DFT results

KAgO₂ (C2/m) / DFT-HSE06 / theoretical band gap 2.50 eV
TaNbGe (Fmmm), -1% uniaxial strain along [001] / DFT-r2SCAN / volume 16.8 Å³ per atom